Calculated properties

* gaseous SO, name: sulfur monoxide: binary-encounter-Bethe (BEB) theory on G0W0 levels//ωB97X-D3(BJ) (remark: not checked against measurements) Maxwellian electron-impact ionization rate coefficient at T_e = 2 eV 8.5e-17 m³/s, Maxwellian electron-impact ionization rate coefficient at T_e = 3 eV 7.5e-16 m³/s, Maxwellian electron-impact ionization rate coefficient at T_e = 5 eV 5.3e-15 m³/s, Maxwellian electron-impact ionization rate coefficient at T_e = 10 eV 2.9e-14 m³/s